Simulation summary

1. beta-Si3N4, complex of carbon on the silicon site and hafnium on the silicon site, charge +1, C1 symmetry, atom: the defect's C, with 3 N as neighbours: DFT-r2SCAN largest principal self-force constant with all other atoms frozen 58.9 eV/Å², middle eigenvalue of the on-site force-constant matrix with all other atoms held fixed 52.9 eV/Å², self-force constant along the softest principal axis with the rest of the lattice frozen 17.9 eV/Å²
2. zircon-type HfSiO4, complex of nitrogen on the oxygen site and phosphorus on the silicon site, charge -2, Cs symmetry, atom: the defect's N, with 1 P, 2 Hf and 2 O as neighbours: DFT-r2SCAN largest principal self-force constant with all other atoms frozen 52.8 eV/Å², middle eigenvalue of the on-site force-constant matrix with all other atoms held fixed 22.9 eV/Å², self-force constant along the softest principal axis with the rest of the lattice frozen 5.65 eV/Å²
3. InGaZnO4 (P2/m, no. 10), complex of nitrogen on the oxygen site and a missing indium atom, Ga and Zn ordered in rows, charge +4, C1 symmetry, atom: the defect's N, with 3 O as neighbours: DFT-r2SCAN (remark: the structure may be metastable in r2SCAN) largest principal self-force constant with all other atoms frozen 84.0 eV/Å², middle eigenvalue of the on-site force-constant matrix with all other atoms held fixed 57.6 eV/Å², self-force constant along the softest principal axis with the rest of the lattice frozen 24.0 eV/Å²
4. monoclinic HfO2 (P21/c), C on O's site next to Sr on Hf's site, charge +4, at a 3-fold site of O, C1 symmetry, atom: the defect's C, with 3 O and 1 Hf as neighbours: DFT-r2SCAN largest principal self-force constant with all other atoms frozen 75.0 eV/Å², middle eigenvalue of the on-site force-constant matrix with all other atoms held fixed 66.3 eV/Å², self-force constant along the softest principal axis with the rest of the lattice frozen 25.1 eV/Å²
5. low quartz (SiO2), complex of hafnium on the silicon site and phosphorus on the silicon site, charge +1, C1 symmetry, atom: the defect's P, with 4 O as neighbours: DFT-r2SCAN largest principal self-force constant with all other atoms frozen 71.5 eV/Å², middle eigenvalue of the on-site force-constant matrix with all other atoms held fixed 64.5 eV/Å², self-force constant along the softest principal axis with the rest of the lattice frozen 63.0 eV/Å²
6. sapphire (Al2O3), complex of carbon on the aluminum site and calcium on the aluminum site, charge 0, C1 symmetry, atom: the defect's C, with 3 O as neighbours: DFT-r2SCAN largest principal self-force constant with all other atoms frozen 82.9 eV/Å², middle eigenvalue of the on-site force-constant matrix with all other atoms held fixed 61.5 eV/Å², self-force constant along the softest principal axis with the rest of the lattice frozen 21.9 eV/Å²
7. diamond cubic Si (Fd-3m), Al on Si's site next to interstitial F, charge 0, C1 symmetry, atom: the defect's Al, with 1 F and 3 Si as neighbours: DFT-r2SCAN largest principal self-force constant with all other atoms frozen 13.9 eV/Å², middle eigenvalue of the on-site force-constant matrix with all other atoms held fixed 13.5 eV/Å², self-force constant along the softest principal axis with the rest of the lattice frozen 13.1 eV/Å²
8. anatase TiO2 (I41/amd), F on O's site next to interstitial H, charge +2, C1 but nearly Cs symmetry, atom: the defect's H, with 1 O as neighbours: DFT-r2SCAN (remark: the defect's name may not fit its relaxed structure) largest principal self-force constant with all other atoms frozen 44.7 eV/Å², middle eigenvalue of the on-site force-constant matrix with all other atoms held fixed 3.01 eV/Å², self-force constant along the softest principal axis with the rest of the lattice frozen 2.02 eV/Å², harmonic ZPE(H) − ZPE(D) 90 meV
9. c-BAs, complex of a hydrogen interstitial and a hydrogen interstitial, charge 0, C3v symmetry, atom: the defect's H nearest to As, with 1 As and 1 B as neighbours: DFT-r2SCAN (remark: the cell may be too small) largest principal self-force constant with all other atoms frozen 16.9 eV/Å², middle eigenvalue of the on-site force-constant matrix with all other atoms held fixed 1.54 eV/Å², self-force constant along the softest principal axis with the rest of the lattice frozen 1.54 eV/Å², harmonic ZPE(H) − ZPE(D) 61 meV
10. monoclinic ZrO2 (P21/c, no. 14), complex of carbon on the oxygen site and carbon on the oxygen site, charge +4, at a 3-fold site of O, C1 symmetry, atom: one of the defect's two C, with 1 C, 4 Zr and 5 O as neighbours: DFT-r2SCAN largest principal self-force constant with all other atoms frozen 61.9 eV/Å², middle eigenvalue of the on-site force-constant matrix with all other atoms held fixed 10.3 eV/Å², self-force constant along the softest principal axis with the rest of the lattice frozen 9.12 eV/Å²
11. CuAu-I ordered InGaAs2 (P-4m2, no. 115), oxygen on the arsenic site, In and Ga in alternate (001) planes (the real alloy is mostly random), charge +1, Cs symmetry, atom: the defect's O, with 1 Ga and 2 In as neighbours: DFT-r2SCAN largest principal self-force constant with all other atoms frozen 11.1 eV/Å², middle eigenvalue of the on-site force-constant matrix with all other atoms held fixed 8.36 eV/Å², self-force constant along the softest principal axis with the rest of the lattice frozen 2.91 eV/Å²
12. Si2N2O (Cmc21, no. 36), complex of a missing oxygen atom and a hydrogen interstitial, charge -2, C1 symmetry, atom: the defect's H, with 1 Si as neighbours: DFT-r2SCAN largest principal self-force constant with all other atoms frozen 12.0 eV/Å², middle eigenvalue of the on-site force-constant matrix with all other atoms held fixed 3.63 eV/Å², self-force constant along the softest principal axis with the rest of the lattice frozen 2.26 eV/Å², harmonic ZPE(H) − ZPE(D) 64 meV
13. 4H-SiC, complex of fluorine on the carbon site and a missing carbon atom, 4H polytype, charge -1, C1 symmetry, atom: the defect's F, with 1 Si as neighbours: DFT-r2SCAN largest principal self-force constant with all other atoms frozen 29.5 eV/Å², middle eigenvalue of the on-site force-constant matrix with all other atoms held fixed 4.62 eV/Å², self-force constant along the softest principal axis with the rest of the lattice frozen 3.92 eV/Å²
14. InP, complex of nitrogen on the phosphorus site and oxygen on the phosphorus site, charge 0, Cs symmetry, atom: the defect's N, with 4 In as neighbours: DFT-r2SCAN largest principal self-force constant with all other atoms frozen 9.87 eV/Å², middle eigenvalue of the on-site force-constant matrix with all other atoms held fixed 9.68 eV/Å², self-force constant along the softest principal axis with the rest of the lattice frozen 7.76 eV/Å²
15. β-Ga2O3, oxygen self-interstitial, charge 0, at a 3-fold site of O, C1 symmetry, atom: the defect's O, with 1 O and 1 Ga as neighbours: DFT-r2SCAN largest principal self-force constant with all other atoms frozen 34.6 eV/Å², middle eigenvalue of the on-site force-constant matrix with all other atoms held fixed 12.5 eV/Å², self-force constant along the softest principal axis with the rest of the lattice frozen 2.66 eV/Å²
16. cubic Y2O3 (Ia-3), interstitial H, charge -1, C3 symmetry, atom: the defect's H, with 4 Y and 6 O as neighbours: DFT-r2SCAN largest principal self-force constant with all other atoms frozen 4.69 eV/Å², middle eigenvalue of the on-site force-constant matrix with all other atoms held fixed 4.66 eV/Å², self-force constant along the softest principal axis with the rest of the lattice frozen 3.49 eV/Å², harmonic ZPE(H) − ZPE(D) 58 meV
17. wurtzite GaN (P63mc), interstitial H, charge -1, C3v symmetry, atom: the defect's H, with 3 Ga as neighbours: DFT-r2SCAN largest principal self-force constant with all other atoms frozen 7.72 eV/Å², middle eigenvalue of the on-site force-constant matrix with all other atoms held fixed 7.56 eV/Å², self-force constant along the softest principal axis with the rest of the lattice frozen 5.60 eV/Å², harmonic ZPE(H) − ZPE(D) 74 meV
18. HfZrO4 (Pc), Sc on Hf's site next to interstitial H, polar orthorhombic phase, Hf and Zr in alternate (001) planes, charge +1, C1 symmetry, atom: the defect's H, with 1 O, 1 Sc and 1 Zr as neighbours: DFT-r2SCAN largest principal self-force constant with all other atoms frozen 43.0 eV/Å², middle eigenvalue of the on-site force-constant matrix with all other atoms held fixed 3.31 eV/Å², self-force constant along the softest principal axis with the rest of the lattice frozen 2.28 eV/Å², harmonic ZPE(H) − ZPE(D) 91 meV
19. bixbyite In2O3 (Ia-3), P on O's site, charge +1, C1 symmetry, atom: the defect's P, with 1 O and 3 In as neighbours: DFT-r2SCAN largest principal self-force constant with all other atoms frozen 25.2 eV/Å², middle eigenvalue of the on-site force-constant matrix with all other atoms held fixed 20.3 eV/Å², self-force constant along the softest principal axis with the rest of the lattice frozen 10.1 eV/Å²
20. BN (F-43m, no. 216), complex of carbon on the nitrogen site and sulfur on the nitrogen site, charge +1, Cs symmetry, atom: the defect's C, with 4 B as neighbours: DFT-r2SCAN largest principal self-force constant with all other atoms frozen 41.9 eV/Å², middle eigenvalue of the on-site force-constant matrix with all other atoms held fixed 37.9 eV/Å², self-force constant along the softest principal axis with the rest of the lattice frozen 23.9 eV/Å²